Simulation summary

Q: What does r2SCAN give for CuMnSc (P4₁22)?
A: The formation energy is -0.22 eV/atom.

Task: estimate the r2SCAN+rVV10 result for ZrAlTe (P3̄m1).
Answer: formation energy -0.63 eV/atom

Task: estimate the r2SCAN result for Li2Ba2Ca (I4/mmm).
Answer: formation energy 0.08 eV/atom

Task: estimate the PBE result for Nb2Bi (I4/mmm).
Answer: formation energy 0.19 eV/atom

Task: estimate the r2SCAN+rVV10 result for MoVO₄F₂ (P2₁/m).
Answer: formation energy -2.47 eV/atom

Q: What does r2SCAN+rVV10 give for Pb₂Na₂S₃ (I2₁3)?
A: The formation energy is -0.91 eV/atom.

Q: What does PBE give for CuCs₃F₆ (C2/m)?
A: The formation energy is -2.27 eV/atom.

Task: estimate the r2SCAN result for VTiLiO₄ (Pmc2₁).
Answer: formation energy -2.88 eV/atom

Q: What does PBE give for NaLaTe2 (R-3m)?
A: The formation energy is -1.41 eV/atom.

Task: estimate the r2SCAN result for NaK₃S₂ (Ibam).
Answer: formation energy -1.24 eV/atom

Q: What does PBE give for trimanganese silicide (P6₃/mmc)?
A: The formation energy is -0.23 eV/atom.
When Mn3Si (Fm-3m) is measured, the formation enthalpy is -136.8 kJ/mol.

Q: What does r2SCAN give for Co₂SrH₆ (Fd3̄m)?
A: The formation energy is -0.28 eV/atom.

Q: What does r2SCAN give for MgPH2Cl (Pmm2)?
A: The formation energy is -0.77 eV/atom.

Task: estimate the HSE06 result for NbLu₂LiO₆ (Pmn2₁).
Answer: formation energy -3.18 eV/atom

Task: estimate the HSEsol result for Zr4I5Br3 (Pm).
Answer: formation energy -1.22 eV/atom

Task: estimate the PBE result for Co3Si (P63/mmc).
Answer: formation energy -0.27 eV/atom